Relaxed structures from a DFT study of BH2 adsorbed on Mo(110) precovered with 2.3 acac per nm²

They can include metastable forms and reference structures, such as a clean host or a free molecule. Learned potentials proposed many of the starting structures, and made any amorphous part.

A slab (BC20H30Mo100O8), relaxed in rev-vdW-DF2 with the first 50 atoms held:
159
Lattice="13.6343 0 0 -4.5448 12.8545 0 0 0 25" pbc="T T F"
Mo 0 0 6
Mo 2.727 0 6
Mo 5.454 0 6
Mo 8.181 0 6
Mo 10.907 0 6
Mo -0.909 2.571 6
Mo 1.818 2.571 6
Mo 4.545 2.571 6
Mo 7.272 2.571 6
Mo 9.998 2.571 6
Mo -1.818 5.142 6
Mo 0.909 5.142 6
Mo 3.636 5.142 6
Mo 6.363 5.142 6
Mo 9.089 5.142 6
Mo -2.727 7.713 6
Mo 0 7.713 6
Mo 2.727 7.713 6
Mo 5.454 7.713 6
Mo 8.181 7.713 6
Mo -3.636 10.284 6
Mo -0.909 10.284 6
Mo 1.818 10.284 6
Mo 4.545 10.284 6
Mo 7.272 10.284 6
Mo 0.909 1.286 8.226
Mo 3.636 1.286 8.226
Mo 6.363 1.286 8.226
Mo 9.089 1.286 8.226
Mo 11.816 1.286 8.226
Mo 0 3.856 8.226
Mo 2.727 3.856 8.226
Mo 5.454 3.856 8.226
Mo 8.181 3.856 8.226
Mo 10.907 3.856 8.226
Mo -0.909 6.427 8.226
Mo 1.818 6.427 8.226
Mo 4.545 6.427 8.226
Mo 7.272 6.427 8.226
Mo 9.999 6.427 8.226
Mo -1.818 8.998 8.226
Mo 0.909 8.998 8.226
Mo 3.636 8.998 8.226
Mo 6.363 8.998 8.226
Mo 9.089 8.998 8.226
Mo -2.727 11.569 8.226
Mo 0 11.569 8.226
Mo 2.727 11.569 8.226
Mo 5.454 11.569 8.226
Mo 8.181 11.569 8.226
Mo 5.457 0.039 10.405
Mo 9.994 2.538 10.441
Mo 12.733 2.539 10.423
Mo 4.542 2.589 10.446
Mo 7.285 2.574 10.419
Mo 6.353 5.128 10.423
Mo 9.106 5.15 10.435
Mo 4.548 10.248 10.425
Mo 7.279 10.272 10.414
Mo 9.995 10.277 10.448
Mo 0 0.014 10.503
Mo 2.732 0.013 10.476
Mo 1.826 2.566 10.493
Mo -1.792 5.122 10.462
Mo 0.927 5.134 10.483
Mo 3.633 5.144 10.47
Mo 0.017 7.735 10.462
Mo 2.736 7.72 10.48
Mo 5.47 7.715 10.481
Mo 8.175 7.732 10.467
Mo 10.906 7.698 10.457
Mo -0.902 10.281 10.467
Mo 1.801 10.311 10.46
Mo 3.644 12.832 10.464
Mo 6.374 12.841 10.484
Mo 3.614 1.289 12.643
Mo 6.398 1.258 12.593
Mo 9.111 1.346 12.618
Mo 5.45 3.836 12.556
Mo 8.207 3.848 12.61
Mo 10.983 3.867 12.594
Mo 7.356 6.324 12.631
Mo -0.853 6.419 12.627
Mo 9.986 6.424 12.579
Mo 1.8 6.453 12.626
Mo -1.856 9.001 12.636
Mo 3.562 9.064 12.585
Mo -2.738 11.461 12.578
Mo 8.174 11.47 12.639
Mo 2.759 11.551 12.58
Mo 5.475 11.577 12.633
Mo 11.807 1.329 12.677
Mo 0.051 3.773 12.661
Mo 2.82 3.935 12.697
Mo 4.669 6.451 12.702
Mo 0.862 8.94 12.697
Mo 9.079 8.92 12.666
Mo 6.358 9.062 12.683
Mo 0.046 11.637 12.674
Mo 0.878 1.134 12.767
O 11.287 5.478 14.047
B 7.202 2.62 14.062
O 4.902 8.395 14.078
O 2.428 0.782 14.3
O 13.023 0.821 14.339
O 10.351 1.093 14.288
O 2.237 5.119 14.337
O 7.649 8.603 14.32
O -0.509 9.117 14.332
C -1.469 4.436 14.533
C -0.122 5.03 14.467
C -1.189 11.407 14.484
C 3.557 0.006 14.635
C 1.135 4.3 14.647
C 5.646 12.587 14.634
H 6.659 1.687 14.673
H 7.9 3.474 14.655
H -0.073 6.132 14.724
C 7.593 7.243 14.694
C -0.109 10.426 14.657
H -2.232 11.001 14.663
C 6.896 11.819 14.685
C 8.268 12.333 14.715
C 6.303 6.6 14.816
C 4.956 7.151 14.756
H 6.812 10.877 15.24
H 6.349 5.648 15.357
H 9.658 7.202 15.36
H 8.25 0.006 15.535
H 10.565 3.424 15.575
H 3.009 7.36 15.64
H 4.329 1.705 15.709
C 11.61 3.727 15.743
C 8.662 6.874 15.699
H 1.553 9.559 15.682
C 4.257 0.615 15.832
H 2.386 2.957 15.759
C 1.393 3.418 15.843
C 0.867 10.409 15.813
H -3.492 12.272 15.787
C 4.667 12.379 15.767
H 0.657 2.606 15.915
H 12.18 2.811 15.942
H 8.693 5.789 15.865
C 4.022 7.039 15.924
H 1.48 11.316 15.862
H 4.491 11.304 15.927
C 9.113 11.907 15.892
H 5.275 0.232 15.952
H 9.121 10.812 15.995
H 3.961 5.994 16.258
H 11.657 4.386 16.63
H 8.449 7.374 16.663
H 5.059 12.815 16.706
H 3.689 0.396 16.755
H 1.358 4.018 16.772
H 4.377 7.662 16.765
H 0.335 10.286 16.775
H 8.698 12.34 16.822

A slab (BC20H30Mo100O8), relaxed in rev-vdW-DF2 with the first 50 atoms held:
159
Lattice="13.6343 0 0 -4.5448 12.8545 0 0 0 25" pbc="T T F"
Mo 0 0 6
Mo 2.727 0 6
Mo 5.454 0 6
Mo 8.181 0 6
Mo 10.907 0 6
Mo -0.909 2.571 6
Mo 1.818 2.571 6
Mo 4.545 2.571 6
Mo 7.272 2.571 6
Mo 9.998 2.571 6
Mo -1.818 5.142 6
Mo 0.909 5.142 6
Mo 3.636 5.142 6
Mo 6.363 5.142 6
Mo 9.089 5.142 6
Mo -2.727 7.713 6
Mo 0 7.713 6
Mo 2.727 7.713 6
Mo 5.454 7.713 6
Mo 8.181 7.713 6
Mo -3.636 10.284 6
Mo -0.909 10.284 6
Mo 1.818 10.284 6
Mo 4.545 10.284 6
Mo 7.272 10.284 6
Mo 0.909 1.286 8.226
Mo 3.636 1.286 8.226
Mo 6.363 1.286 8.226
Mo 9.089 1.286 8.226
Mo 11.816 1.286 8.226
Mo 0 3.856 8.226
Mo 2.727 3.856 8.226
Mo 5.454 3.856 8.226
Mo 8.181 3.856 8.226
Mo 10.907 3.856 8.226
Mo -0.909 6.427 8.226
Mo 1.818 6.427 8.226
Mo 4.545 6.427 8.226
Mo 7.272 6.427 8.226
Mo 9.999 6.427 8.226
Mo -1.818 8.998 8.226
Mo 0.909 8.998 8.226
Mo 3.636 8.998 8.226
Mo 6.363 8.998 8.226
Mo 9.089 8.998 8.226
Mo -2.727 11.569 8.226
Mo 0 11.569 8.226
Mo 2.727 11.569 8.226
Mo 5.454 11.569 8.226
Mo 8.181 11.569 8.226
Mo 5.471 0.009 10.413
Mo 8.179 0.021 10.448
Mo 1.812 2.6 10.428
Mo 4.536 2.576 10.439
Mo 12.722 2.574 10.421
Mo 6.348 5.121 10.449
Mo 0.007 7.729 10.399
Mo 10.896 7.701 10.447
Mo 7.275 10.296 10.404
Mo 0.001 0.013 10.476
Mo 2.732 0.01 10.457
Mo 10.884 0.01 10.474
Mo 7.289 2.572 10.451
Mo 9.996 2.584 10.479
Mo 0.887 5.15 10.498
Mo 11.819 5.125 10.478
Mo 3.601 5.154 10.475
Mo 9.079 5.153 10.45
Mo 2.722 7.725 10.477
Mo 5.441 7.703 10.481
Mo 8.16 7.732 10.472
Mo -3.632 10.307 10.457
Mo -0.913 10.286 10.469
Mo 1.828 10.292 10.498
Mo 4.547 10.275 10.461
Mo 0.837 1.236 12.623
Mo 3.576 1.345 12.554
Mo 6.288 1.289 12.597
Mo 2.732 3.765 12.623
Mo 5.417 3.862 12.594
Mo 4.563 6.357 12.623
Mo 7.201 6.375 12.649
Mo 9.997 6.417 12.583
Mo -1.795 8.949 12.584
Mo 8.989 8.967 12.598
Mo 2.642 11.541 12.611
Mo 8.108 11.539 12.63
Mo 5.438 11.583 12.576
Mo 9.021 1.219 12.713
Mo 11.75 1.314 12.651
Mo -0.028 3.76 12.658
Mo 8.189 3.834 12.658
Mo 10.893 3.976 12.664
Mo 1.676 6.398 12.7
Mo -0.97 6.526 12.667
Mo 0.872 8.949 12.671
Mo 3.67 8.914 12.718
Mo 6.343 9.058 12.698
Mo -2.741 11.475 12.7
Mo -0.047 11.637 12.689
B 7.191 2.582 14.083
O 8.723 7.36 14.065
O 2.311 10.005 14.066
O -4.075 12.576 14.092
O 1.415 4.127 14.207
O -1.325 4.21 14.3
O 4.114 7.62 14.343
O -2.291 10.172 14.323
O 4.941 12.793 14.351
C 11.85 0.093 14.458
C 13.175 0.728 14.543
C 6.476 7.748 14.476
C 7.81 8.375 14.545
C 0.07 10.35 14.468
C 1.385 11.012 14.548
C 10.567 0.784 14.646
C -1.221 11.026 14.649
H 6.593 1.713 14.731
H 7.798 3.526 14.652
C 1.461 5.454 14.711
C -1.187 5.56 14.694
H 6.452 6.64 14.728
C 5.2 8.445 14.67
H 0.078 9.252 14.744
H 7.294 11.84 14.699
C 0.157 6.104 14.803
H 10.415 5.69 15.436
H 0.184 7.026 15.393
H 1.083 1.813 15.598
H 3.404 5.213 15.612
H 9.372 9.455 15.59
H 2.935 12.082 15.616
C 0.042 1.489 15.748
C 11.436 5.973 15.741
C 10.311 1.669 15.843
H 9.281 2.047 15.812
C 8.357 9.069 15.772
H 3.913 9.706 15.836
C 1.904 11.727 15.772
H -2.526 12.256 15.834
H -0.556 2.396 15.9
H 10.988 2.534 15.857
C 2.408 5.596 15.876
H -2.179 7.06 15.901
C 4.933 9.307 15.881
H 5.624 10.159 15.935
C -1.502 11.866 15.874
H -0.814 12.718 15.944
H 1.282 12.604 15.992
H 7.718 9.918 16.052
H 2.515 6.653 16.157
H 8.39 8.364 16.623
H -0.013 0.86 16.656
H 2.027 5.03 16.747
H 11.661 5.469 16.701
H 1.884 11.056 16.651
H 10.447 1.095 16.778
H 5.038 8.709 16.805
H -1.395 11.252 16.788

A slab (C20H28Mo100O8), relaxed in rev-vdW-DF2 with the first 50 atoms held:
156
Lattice="13.6343 0 0 -4.5448 12.8545 0 0 0 25" pbc="T T F"
Mo 0 0 6
Mo 2.727 0 6
Mo 5.454 0 6
Mo 8.181 0 6
Mo 10.907 0 6
Mo -0.909 2.571 6
Mo 1.818 2.571 6
Mo 4.545 2.571 6
Mo 7.272 2.571 6
Mo 9.998 2.571 6
Mo -1.818 5.142 6
Mo 0.909 5.142 6
Mo 3.636 5.142 6
Mo 6.363 5.142 6
Mo 9.089 5.142 6
Mo -2.727 7.713 6
Mo 0 7.713 6
Mo 2.727 7.713 6
Mo 5.454 7.713 6
Mo 8.181 7.713 6
Mo -3.636 10.284 6
Mo -0.909 10.284 6
Mo 1.818 10.284 6
Mo 4.545 10.284 6
Mo 7.272 10.284 6
Mo 0.909 1.286 8.226
Mo 3.636 1.286 8.226
Mo 6.363 1.286 8.226
Mo 9.089 1.286 8.226
Mo 11.816 1.286 8.226
Mo 0 3.856 8.226
Mo 2.727 3.856 8.226
Mo 5.454 3.856 8.226
Mo 8.181 3.856 8.226
Mo 10.907 3.856 8.226
Mo -0.909 6.427 8.226
Mo 1.818 6.427 8.226
Mo 4.545 6.427 8.226
Mo 7.272 6.427 8.226
Mo 9.999 6.427 8.226
Mo -1.818 8.998 8.226
Mo 0.909 8.998 8.226
Mo 3.636 8.998 8.226
Mo 6.363 8.998 8.226
Mo 9.089 8.998 8.226
Mo -2.727 11.569 8.226
Mo 0 11.569 8.226
Mo 2.727 11.569 8.226
Mo 5.454 11.569 8.226
Mo 8.181 11.569 8.226
Mo 5.46 0.041 10.407
Mo 9.998 2.538 10.433
Mo 12.731 2.543 10.423
Mo 4.536 2.592 10.434
Mo 7.283 2.567 10.422
Mo 3.626 5.134 10.449
Mo 6.353 5.125 10.411
Mo 9.095 5.146 10.447
Mo 4.543 10.249 10.427
Mo 7.279 10.271 10.416
Mo 9.998 10.272 10.449
Mo 0.005 0.013 10.502
Mo 2.733 0.011 10.471
Mo 1.821 2.565 10.492
Mo -1.796 5.124 10.464
Mo 0.922 5.137 10.482
Mo 0.017 7.736 10.457
Mo 2.734 7.721 10.483
Mo 5.463 7.705 10.515
Mo 8.168 7.729 10.48
Mo 10.904 7.7 10.453
Mo -0.897 10.28 10.468
Mo 1.809 10.304 10.468
Mo 3.653 12.832 10.454
Mo 6.379 12.847 10.48
Mo 6.404 1.279 12.526
Mo 5.469 3.836 12.533
Mo 3.628 1.291 12.647
Mo 9.092 1.368 12.62
Mo 8.196 3.831 12.553
Mo 10.961 3.87 12.604
Mo -0.857 6.426 12.623
Mo 9.979 6.434 12.587
Mo 1.797 6.46 12.619
Mo -1.847 9.001 12.633
Mo 3.619 9.089 12.621
Mo -2.726 11.47 12.574
Mo 8.19 11.475 12.628
Mo 2.756 11.584 12.578
Mo 5.48 11.599 12.621
Mo 11.817 1.339 12.675
Mo 0.029 3.765 12.663
Mo 2.804 3.927 12.668
Mo 7.321 6.298 12.677
Mo 4.642 6.433 12.676
Mo 0.874 8.94 12.693
Mo 9.09 8.903 12.677
Mo 6.353 9.092 12.682
Mo 0.05 11.639 12.682
Mo 0.898 1.135 12.779
O 11.283 5.492 14.05
O 2.465 0.812 14.327
O 13.024 0.809 14.333
O 10.336 1.073 14.269
O 2.238 5.112 14.319
O 7.648 8.614 14.301
O 4.908 8.774 14.254
O -0.502 9.13 14.329
C -1.472 4.447 14.531
C -0.123 5.039 14.461
C -1.175 11.425 14.499
C 3.595 0.022 14.627
C 1.132 4.307 14.642
C 5.644 12.565 14.628
H -0.071 6.143 14.711
C 7.487 7.267 14.692
C 4.845 7.418 14.676
C -0.105 10.435 14.67
H -2.223 11.038 14.677
C 6.897 11.811 14.696
C 8.265 12.321 14.715
C 6.135 6.738 14.781
H 6.809 10.862 15.237
H 6.086 5.809 15.358
H 9.513 7.096 15.433
H 3.684 12.829 15.482
H 10.56 3.447 15.578
H 2.879 7.604 15.55
H 4.367 1.738 15.665
H 2.372 2.946 15.746
C 11.609 3.738 15.743
C 8.487 6.836 15.739
H 1.592 9.602 15.675
C 4.642 12.348 15.738
H 5.43 0.332 15.756
C 4.38 0.643 15.768
C 1.387 3.424 15.837
C 3.877 7.227 15.82
C 0.855 10.402 15.837
H -3.489 12.267 15.774
H 0.64 2.625 15.918
H 12.171 2.815 15.934
H 8.442 5.75 15.903
H 4.467 11.272 15.887
C 9.12 11.893 15.883
H 9.137 10.797 15.977
H 1.408 11.338 15.959
H 3.777 6.163 16.07
H 11.666 4.393 16.631
H 3.938 0.371 16.745
H 8.273 7.349 16.696
H 4.236 7.774 16.712
H 5.009 12.783 16.688
H 1.37 4.028 16.763
H 0.31 10.188 16.775
H 8.708 12.314 16.819
